Computed values

monoclinic Dy2O3 (C2/m) by DFT-r2SCAN -> Frohlich parameter (hole) 5.1, electron polaron coupling constant α 3.1
ordered Ga0.5Al0.5Sb (I-42d) by DFT-r2SCAN -> Frohlich parameter (hole) 0.090, electron polaron coupling constant α 0.068